formula  symmetry  case  functional  remark  result
HZO  No. 7  W_Hf-C_O associate, ordered alloy, ground-state structure in each charge state  HSE  not checked against measurements  relaxation volume of the defect with charge -1, electron chemical potential at the VBM 3.9 Å^3; relaxation volume ΔV_rel of the -1 charge state, Fermi energy at the conduction band edge 2.1 Å^3
gallium nitride  -  In_Ga-F_N associate, energetically preferred configuration in each charge state  DD-r²SCAN  not checked against measurements  relaxation volume of the defect with charge +2, electron chemical potential at the VBM 12.7 Å^3; relaxation volume ΔV_rel of the +2 charge state, Fermi energy at the conduction band edge 24.7 Å^3; dΔE_f/dε for (001) in-plane biaxial strain (positive in tension), q = +2, εF = 0 at the VBM -313 meV/%; lowest slope of formation energy vs. tensile strain among defect orientations, uniaxial stress along [100], charge +2, Fermi level at the valence band maximum -120 meV/%; max. dE_f/dε over orientations (uniaxial stress ∥ [100], tensile ε > 0, q = +2, EF = E_VBM) -98 meV/%